Computed values

When Cd2TeS (No. 115) is calculated with r2SCAN+rVV10, the density is 5.40 g/cm^3, the signed distance to the hull of all other phases (positive above) is 39 meV atom⁻¹ and the cohesive energy E_c is 2.67 eV atom⁻¹.